Calculated properties

optB88-vdW//r2SCAN+rVV10 predicts that the reaction CoCp(CO)2 → Co(C5H5)(CO)* + CO* (CoCp(CO)2 = dicarbonyl(cyclopentadienyl)cobalt) at a full inhibitor layer of aniline (bound by aniline → C6H6N* + ½ H2; 1.9 per nm²) on clean ruthenium (0001) surface (lateral cell area: 1.57 nm²) (remark: not checked against measurements; its electronic state is in doubt) has a transition-state energy relative to the separated reactants of -2.34 eV and an activation barrier relative to the adsorbed state of 0.28 eV.
r2SCAN+rVV10 gives the reaction Zn* + 2 Cl* + CH3OH(g) → Zn vacancy + ZnCl(OCH3)(g) + HCl(g) at a top Zn atom (originally bonded to 4 Cl) on ZnCl2(100) (δ polymorph) (lateral cell area of 1.82 nm²) (remark: this method missed its lab check on which materials etch) a ΔE_overall per atom removed of 3.62 eV.
ωB97X-D3(BJ) predicts that gaseous Ge(iPr)Cl3 (name: trichloro(isopropyl)germane) has a stockholder (Hirshfeld) charge on Ge of 0.42 e, an isopropyl Hirshfeld charge of 0.02 e and a Hirshfeld charge on each Cl atom of -0.14 e.
RPBE//rev-vdW-DF2 gives adsorbed layer of Zn atoms on Cu(111) (simulation cell of 0.9 nm² in the surface plane) (remark: not checked against measurements; lies above a mixture of thinner and denser layers in rev-vdW-DF2) an average chemisorption or physisorption energy per adsorbate at 4.4 per nm², negative if bound of -0.82 eV, an average chemisorption or physisorption energy per adsorbate at 6.7 per nm², negative if bound of -0.84 eV, an average chemisorption or physisorption energy per adsorbate at 8.9 per nm², negative if bound of -0.88 eV, an average chemisorption or physisorption energy per adsorbate at 11.1 per nm², negative if bound of -0.90 eV, an average chemisorption or physisorption energy per adsorbate at 13.3 per nm², negative if bound of -0.92 eV and an average chemisorption or physisorption energy per adsorbate at 15.5 per nm², negative if bound of -0.95 eV.
LAK on r2SCAN geometries gives an O atom (bonded to 3 In and 1 Zn; 3.67 Å from the defect) at interstitial H (charge +1; as a hydroxyl; nearest metals Zn at 2.4 Å, Ga at 2.5 Å, In at 2.6 Å, In at 2.7 Å and In at 2.7 Å) in a-In–Ga–Zn–O with cation ratio In:Ga:Zn = 2:1:1 (remark: such values missed their lab check; a learned potential made the glass) an electric quadrupole coupling constant C_Q of the O-17 nucleus of 2.16 MHz.
r2SCAN+rVV10 gives one HF molecule on free-standing monolayer h-BN with a ten-atom hole (two fused rings) whose 8 rim atoms each carry one H (the relaxed defect's two sides differ, and one is called the upper) (remark: r2SCAN+rVV10 missed its lab check on the few such cases measured; only a gas that has settled in a well meets a barrier) an ETS − E_sheet − E_gas for permeation of -0.299 eV.
r2SCAN predicts that an O vacancy (charge +1; the missing O was bonded to 3 Ga; nearest metals Ga at 1.8 Å, Ga at 1.8 Å, Ga at 2.1 Å, Ga at 3.6 Å and Ga at 3.7 Å) in indium gallium oxide (amorphous, 1 In per 5 Ga) (remark: not checked against measurements; a learned potential made the glass; this form is never the stable one in HSE06) has an RMS field spread σB of the whole In, Ga and H EPR hyperfine pattern about its center of gravity of 99.2 mT, a residual In, Ga and H hyperfine-induced ESR width without the dominant nucleus (SD of the full spectrum about its centre) of 13.0 mT and a spin-density participation ratio normalised to a cell of about 180 atoms of 0.034.
r2SCAN+rVV10 gives the band of the symmetric N-H stretch of weakly hydrogen-bonded NH2 bonded to Si (2 modes per cell) at the reacting site before the step N-H* + SiMe3Cl → N-SiMe2Cl* + CH4 on β-Si3N4(0001) covered with NH2 (6.0 nm⁻²) and NH (6.0 nm⁻²) (lateral cell size 1.5 nm²) (remark: such values missed their lab check in r2SCAN+rVV10; rough for a hydrogen-bonded group) a fundamental frequency in the Morse oscillator model of 3339 1/cm.
one-shot HSE06 on r2SCAN+rVV10 orbitals and geometries predicts that a freestanding ZrO2 membrane with (001) faces and 2 cation layers, derived from the polar oIII polymorph (Pca2_1) (polar axis: c, cell area: 27 Å², adsorbed H2O: 2 per face, H⁺ moved from positive to negative face: 1) (remark: not checked against measurements) has a surface energy γ (mean of both faces, relative to the crystal and free H2O at 0 K) of -0.1 J m⁻², a relative energy ΔE taking the bulk m-phase (P21/c) and isolated H2O at 0 K as zero of -12.4 meV per cation and a parent bulk phase energy with the monoclinic (P21/c) bulk set to zero of 62.4 meV per cation.
rev-vdW-DF2 on r2SCAN+rVV10 geometries gives Fe adatom on a free-standing 1T-PtSe2 monolayer with a nearest-neighbour Se divacancy across the layer, one vacancy in the top and one in the bottom face (remark: the same calculation in r2SCAN+rVV10 missed its lab check) an adsorption energy at the most stable site, relative to the isolated atom (positive = bound) of 4.49 eV, a transition-state energy for penetration relative to the free atom of -3.86 eV, an energy at the most stable site relative to an adatom on the pristine sheet of -2.27 eV and an ETS for penetration vs. adatom on the pristine sheet of -1.63 eV.
ωB97X-D3(BJ) predicts that gaseous SbCl2(SMe)⁻ (doublet, anion of: dichloro(methanethiolato)antimony) has a stockholder (Hirshfeld) charge on Sb of 0.14 e, a least positive Hirshfeld partial charge among the chlorine atoms of -0.45 e, a most positive Cl net atomic charge by Hirshfeld partitioning of -0.44 e, a Hirshfeld charge on the methanethiolato ligand of -0.25 e, a spin population (Hirshfeld) of the antimony atom of 0.79 and a lowest Hirshfeld spin population on a single Cl atom of 0.04.
r2SCAN with HSE06 band edges gives a manganese atom occupying a hafnium lattice site in polar orthorhombic hafnia (space group #29) (remark: less sure for a partly filled d or f shell; the host's gap may be too narrow; this method missed its lab check) a (0/1-) acceptor level above the valence band of 2.22 eV, a (0/1-) acceptor level below the conduction band of 3.86 eV, a (1-/2-) double acceptor level above the valence band of 3.00 eV and a (1-/2-) double acceptor level below the conduction band of 3.09 eV.
ωB97M-V//ωB97X-D3(BJ) gives the gas-phase dissociative ionization e⁻ + Rh(C5Me5)(CO) → Rh(CO)⁺ + C5Me5 + 2 e⁻ (remark: not checked against measurements; a ground state's spin is unsure) a thermodynamic threshold energy at 0 K of 10.45 eV.
r2SCAN+rVV10 predicts that a vacuum-separated Hf0.5Zr0.5O2 (011) slab containing 8 cation layers and constructed from the monoclinic structure (space group P21/c) (hafnium planes alternating with zirconium planes, each surface carrying 3 NH in place of 3 O per 38 Å² cell) (remark: not checked against measurements; sensitive to the arrangement of H; the k-mesh can miss a band edge) has an ionization energy (IE) on the side with the higher vacuum energy of 5.36 eV, an ionization energy of the surface with the lower vacuum level of 5.34 eV, an electron affinity χ on the side with the higher vacuum level of 1.60 eV, a depth of the conduction band minimum below the lower of the two surface vacuum levels of 1.58 eV and a calculated bandgap energy (counting any surface states) of 3.8 eV.
PBEsol ΔSCF on r2SCAN+rVV10 geometries gives an O atom (in C7H9O2Si; bonded to C and Si; accepting an H bond from O) of the adsorbed product of the step O-SiPh(OMe)2* + H2O → O-SiPh(OH)(OMe)* + MeOH (earlier: SiPh(OMe)3 binds at O-H and loses OMe as MeOH) on α-cristobalite SiO2(101) with 4.9 single silanols per nm² (coverage 0.61 per nm²) (remark: its lab check passed, but had no case like this; the product may have lower forms) a binding energy Eb of the oxygen 1s level with respect to the vacuum level of the surface without adsorbates (calibrated to one measured line) of 538.07 eV and a ΔEB(O 1s) relative to the substrate line of 0.13 eV.
HSE06 (partly with r2SCAN force constants) + T-matrix and Boltzmann transport gives a zirconium atom occupying a silicon lattice site in 4H-silicon carbide (polytype 4H, quasicubic silicon lattice site, 1×10^20 charge-neutral defects per cm³) (remark: the same calculation in r2SCAN missed its lab check; from a small supercell, whose images affect the defect strongly) a 300 K lattice thermal conductivity k⊥c of 182 W m⁻¹ K⁻¹ and a κph(300 K) along c of 155 W m⁻¹ K⁻¹.
optB88-vdW//r2SCAN+rVV10 gives the reaction MoCl5 → MoCl4* + Cl* at a full inhibitor layer of acetic acid (bound by AcOH → C2H3O2* + ½ H2; 6.8 per nm²) on clean cobalt (0001) surface (lateral cell area: 1.47 nm²) (remark: not checked against measurements; from a constrained structure, not a true saddle; the inhibitors move aside, over an unknown barrier) a transition-state energy relative to the separated reactants of 0.26 eV.
LDA gives magnesium- and zirconium-codoped wurtzite AlN, with 8.33% and 8.33% of cation sites occupied, respectively ((0001) layer biaxially strained by +3%, one quasi-random Al40Mg4Zr4N48 structure, one polar domain) (remark: the same calculation in r2SCAN+rVV10 missed its lab check) an effective thin-film piezoelectric coefficient d33,f (substrate-clamped, along the surface normal) of 15.98 pm/V.
RPBE//rev-vdW-DF2 predicts that MoOBr2 on Mo(110) (remark: the same calculation in rev-vdW-DF2 missed its lab check on binding energies; some starts fell apart, so it may be short-lived) has a G_ads (harmonic), 10 Pa, 200 °C of -1.86 eV, a G_ads (harmonic), 10 Pa, 300 °C of -1.57 eV and a G_ads (harmonic), 10 Pa, 400 °C of -1.28 eV.
LAK + Landauer transport gives the (211) twin boundary in θ-CuAl2 (remark: the same calculation in r2SCAN missed its lab check on pure metals' clean boundaries; may include another fault beside the boundary) a specific resistance of 0.949 fΩ m², a mean reflection coefficient for electrons of 46.9 % and a G/A (Landauer) of 0.4948 ×10¹⁵ S/m².
r2SCAN+rVV10 on rescaled rev-vdW-DF2 geometries predicts that Al_Ti defect at a depth of 0.6 Å in Si/Ti-terminated C54-TiSi2(131) (indexed with a < b < c) (remark: the same calculation in rev-vdW-DF2 missed its lab check on pure metals) has a substitutional energy of Al at the Ti site (μ_Al and μ_Ti from the pure solids) of 2.19 eV and a segregation energy ΔE_seg referenced to a like site 4.6 Å beneath the surface (negative values favour this site) of -0.65 eV.
r2SCAN-D4//ωB97X-D3(BJ) gives gaseous HfEt(NMe2)3 (name: tris(dimethylamido)(ethyl)hafnium) (remark: not checked against measurements) a vertical ionization potential of 6.98 eV and an adiabatic ionization potential with rearrangement of the cation of 6.73 eV.
ωB97M-V/SMD//B3LYP-D4 with no outer waters predicts that [CoCl5(OH)]³⁻ dissolved in water (singlet with an octahedral ligand arrangement) (remark: a closed shell was kept, though an open one is lower) has a HOMO energy level (E_HOMO) of -8.431 eV, a LUMO energy (may be a diffuse state) of 0.045 eV, a solvation free energy (continuum model) of -1573.4 kJ/mol and a μ about the COM of 1.81 D.
CCSD(T)//ωB97X-D3(BJ) gives gaseous AlH(iBu) (name: hydrido(isobutyl)aluminium) (remark: not checked against measurements) a vertical ionization potential of 7.10 eV, a vertical electron affinity (VEA) of 0.69 eV, an adiabatic electron affinity (EA_a) of 1.11 eV and a vertical detachment energy of the anion of 1.36 eV.
LAK on r2SCAN geometries gives an O atom (bonded to 2 In and 1 Zn; 1.83 Å from the defect) at an O vacancy holding one H (charge +1; as H on metal; the missing O was bonded to 3 In and 1 Zn; nearest metals In at 1.8 Å, In at 2.5 Å, In at 2.8 Å, In at 2.9 Å and Zn at 3.0 Å) in low-density a-InGaZnO4 model with ρ = 5.53 g·cm⁻³ (remark: such values missed their lab check; a learned potential made the glass) an electric quadrupole coupling constant C_Q of the O-17 nucleus of 4.43 MHz.
rev-vdW-DF2 predicts that the band of the Si-H stretch of SiH3 bonded to Si (3 modes per cell) at the reacting site after the step SiH4(g) → SiH3* + H* (at two bonded surface atoms (bare Si and bare Si)) on Si(110) covered with hydrogen except at the reacting site (lateral cell size 1.3 nm²) (remark: the product may have lower forms) has an average interatomic distance in the bonds that stretch of 1.496 angstrom.
ωB97M-V/C-PCM//B3LYP-D4 gives the cleavage of the Al–O bond by aqueous OH⁻ in the AlF2(H2O)-OAl(OH)2(H2O) cluster model of Al2O3 (3 additional explicit water molecules, 1 M etchant, hydrolysis) (remark: this method missed its lab check; the metal has fewer neighbors than in many solids, so may react far more easily than its film; the metal may hold too few waters; ωB97M-V's barriers on metals are below measured ones; forms with a further bridge, which can be much lower, were left out) an overall free-energy barrier ΔG‡ (25 °C, largest climb from the reactants or any earlier minimum) of 9.3 kJ/mol and a log10 of the reaction rate per bond in 1/s from the Eyring equation at 25 °C with 1 M etchant of 11.2.
PBEsol ΔSCF on r2SCAN+rVV10 geometries predicts that an N atom (bonded to 2 C and Si; one of 2 alike) of intact adsorbed SiH(NMe2)3 on amorphous Al2O3 with 7.2 F atoms/nm² (surface coverage 0.90 nm⁻²) (remark: its lab check passed, but had no case like this; one small patch, and a learned potential made the glass; the surface is metastable, as it has a lower form) has a binding energy Eb of the nitrogen 1s level with respect to the vacuum level of the surface without adsorbates (calibrated to one measured line) of 405.08 eV.
LDA gives Pca2₁ ZrO2 with In on 12.5% and Ta on 12.5% of the cation sites (fully relaxed, single Zr24In4Ta4O64 SQS) (remark: not checked against measurements) a lattice parameter a of 5.210 angstrom, a unit-cell dimension along the b axis of 5.000 angstrom and a c-axis lattice parameter of 5.028 angstrom.
rev-vdW-DF2 gives free-standing 2H-MoTe2 monolayer with an adsorbed Na atom (remark: not checked against measurements) a binding energy of the free neutral atom to the sheet (positive if bound) of 0.94 eV.
HSE06 gives wurtzite Al0.75Sc0.25N with Ti on 12.5% of the cation sites and compensating vacancies on 4.17% of the cation sites (stress-free, one quasi-random Al28Sc12Ti6N48 cell) (remark: not checked against measurements) a lattice parameter a of 3.301 angstrom and a c-axis lattice parameter of 4.771 angstrom.
r2SCAN+rVV10 gives BuOH adsorbed on bare W(110) (molecular adsorption, coverage 0.88 nm⁻²) a net atoms-in-molecules (Bader) charge on the adsorbate of -0.04 e and a work function change upon adsorption of -1.10 eV.